Calculated properties

a single gas-phase pair of neutral B and Se atoms (lowest-energy state found, with respect to the isolated atoms) was studied in scalar-relativistic MP2 (remark: not checked against measurements), where its interaction energy (0.35 Å apart) equals 1017.5 eV, its interaction energy (0.4 Å apart) equals 726.7 eV, its interaction energy (0.45 Å apart) equals 521.6 eV, its interaction energy (0.5 Å apart) equals 380.5 eV, its interaction energy (0.6 Å apart) equals 214.4 eV and its interaction energy (0.7 Å apart) equals 129.4 eV.
an isolated neutral Re–Re atom pair (lowest-energy state found, with respect to the isolated atoms) was studied in scalar-relativistic Hartree-Fock (remark: not checked against measurements; lacks spin-orbit coupling, which matters here), where its interaction energy (1.8 Å apart) equals 7.867 eV and its interaction energy (2 Å apart) equals 4.241 eV.
a single gas-phase pair of neutral Ne and Pd atoms (lowest-energy state found, with respect to the isolated atoms) was studied in scalar-relativistic Hartree-Fock (remark: not checked against measurements), where its interaction energy (0.5 Å apart) equals 909.5 eV, its interaction energy (0.6 Å apart) equals 501.8 eV, its interaction energy (0.7 Å apart) equals 295.9 eV, its interaction energy (0.8 Å apart) equals 183.2 eV, its interaction energy (0.9 Å apart) equals 116.2 eV and its interaction energy (1 Å apart) equals 74.26 eV.
Within scalar-relativistic ωB97M-V, a single gas-phase pair of neutral Ar and Ag atoms (lowest-energy state found, with respect to the isolated atoms) (remark: not checked against measurements) is found to have an interaction energy (2 Å apart) of 2.315 eV, an interaction energy (2.2 Å apart) of 1.113 eV, an interaction energy (2.4 Å apart) of 0.549 eV, an interaction energy (2.6 Å apart) of 0.272 eV, an interaction energy (2.8 Å apart) of 0.131 eV and an interaction energy (3 Å apart) of 0.058 eV.
Within scalar-relativistic Hartree-Fock, a single gas-phase pair of neutral Na and Sb atoms (lowest-energy state found, with respect to the isolated atoms) (remark: not checked against measurements) is found to have an interaction energy (0.2 Å apart) of 10082.9 eV, an interaction energy (0.25 Å apart) of 6210.8 eV, an interaction energy (0.3 Å apart) of 4116.4 eV, an interaction energy (0.35 Å apart) of 2873.9 eV, an interaction energy (0.4 Å apart) of 2049.6 eV and an interaction energy (0.45 Å apart) of 1478.4 eV.
a single gas-phase pair of neutral Ca and Ru atoms (lowest-energy state found, with respect to the isolated atoms) was studied in scalar-relativistic MP2 (remark: not checked against measurements), where its interaction energy (0.3 Å apart) equals 6152.3 eV, its interaction energy (0.35 Å apart) equals 4187.0 eV, its interaction energy (0.4 Å apart) equals 2906.8 eV, its interaction energy (0.45 Å apart) equals 2088.1 eV, its interaction energy (0.5 Å apart) equals 1539.3 eV and its interaction energy (0.6 Å apart) equals 885.3 eV.
an isolated pair of neutral Zr and Cs atoms (lowest electronic state found, relative to the separate atoms) was studied in scalar-relativistic ωB97M-V (remark: not checked against measurements), where its interaction energy (0.8 Å apart) equals 640.6 eV, its interaction energy (0.9 Å apart) equals 414.2 eV, its interaction energy (1 Å apart) equals 278.2 eV, its interaction energy (1.1 Å apart) equals 190.6 eV, its interaction energy (1.2 Å apart) equals 132.1 eV and its interaction energy (1.3 Å apart) equals 92.41 eV.
Within scalar-relativistic MP2, a single gas-phase pair of neutral P and Mo atoms (lowest-energy state found, with respect to the isolated atoms) (remark: not checked against measurements) is found to have an interaction energy (1.2 Å apart) of 42.15 eV, an interaction energy (1.3 Å apart) of 26.52 eV, an interaction energy (1.4 Å apart) of 15.51 eV, an interaction energy (1.5 Å apart) of 8.194 eV, an interaction energy (1.6 Å apart) of 3.371 eV and an interaction energy (1.8 Å apart) of -1.301 eV.
Within scalar-relativistic r2SCAN, a single gas-phase pair of neutral Sr and Au atoms (lowest-energy state found, with respect to the isolated atoms) (remark: not checked against measurements) is found to have an interaction energy (0.8 Å apart) of 661.9 eV, an interaction energy (0.9 Å apart) of 403.5 eV, an interaction energy (1 Å apart) of 249.7 eV, an interaction energy (1.1 Å apart) of 157.3 eV, an interaction energy (1.2 Å apart) of 100.5 eV and an interaction energy (1.3 Å apart) of 64.79 eV.
a single gas-phase pair of neutral Zr and Rh atoms (lowest-energy state found, with respect to the isolated atoms) was studied in scalar-relativistic Hartree-Fock (remark: not checked against measurements), where its interaction energy (1.3 Å apart) equals 40.76 eV, its interaction energy (1.4 Å apart) equals 24.29 eV, its interaction energy (1.5 Å apart) equals 14.23 eV, its interaction energy (1.6 Å apart) equals 7.961 eV, its interaction energy (1.8 Å apart) equals 2.349 eV and its interaction energy (2 Å apart) equals 0.911 eV.
a single gas-phase pair of neutral Be and Na atoms (lowest-energy state found, with respect to the isolated atoms) was studied in scalar-relativistic CCSD(T) (remark: not checked against measurements), where its interaction energy (0.25 Å apart) equals 708.6 eV, its interaction energy (0.3 Å apart) equals 498.4 eV, its interaction energy (0.35 Å apart) equals 373.2 eV, its interaction energy (0.4 Å apart) equals 282.5 eV, its interaction energy (0.45 Å apart) equals 212.6 eV and its interaction energy (0.5 Å apart) equals 160.0 eV.
Within scalar-relativistic LDA, a single gas-phase pair of neutral C and Ni atoms (lowest-energy state found, with respect to the isolated atoms) (remark: not checked against measurements) is found to have an interaction energy (1.4 Å apart) of -5.277 eV.